DFT results

Calculations on ilmenite-type LiNbO3 in R-3 with DFT (PBEsol) yield a formation energy of -2.61 eV/atom. Experimentally, LiNbO3 (hexagonal, R3c) has a formation enthalpy of -1365.2 kJ/mol (298 K).

Calculations on In₄PAs₂Sb in Pm, #6 with DFT (PBEsol) yield a formation energy of -0.13 eV/atom.

With DFT-LDA, we obtain for BP in P-6m2, #187 a formation energy of 0.03 eV/atom. As measured, BP (phase not stated) has a formation enthalpy of -27.6 kcal/mol (298 K, crystalline, fluorine bomb calorimetry).

With DFT (PBE), we obtain for GaIn₅N₆ in Cm, #8 a formation energy of 0.05 eV/atom.

Calculations on CsYCoF6 in P21/m with PBE+U yield a formation energy of -3.44 eV/atom.

Calculations on Si8C7Ge in Pm with PBE+D3(BJ) (remark: doubtful: it includes the strain energy of another functional's geometry) yield a formation energy of -0.01 eV/atom.

Calculations on SbB2N3 in P63/mcm with DFT-LDA (remark: doubtful: it includes the strain energy of another functional's geometry) yield a formation energy of -0.57 eV/atom.

With DFT-LDA, we obtain for a 2D sheet of BiSb₃Se₆ a formation energy of -0.23 eV/atom.